First-principles data

According to PET-MAD-S 1.6+D3(BJ) (machine-learned potential), Bi2As3P3S12 (space group Pm) (remark: doubtful: the cell and its end members may not have kept one structure) has a mixing energy relative to BiAs<sub>3</sub>S<sub>6</sub> and BiP<sub>3</sub>S<sub>6</sub> in the P21/m structure of 4.539 meV per atom.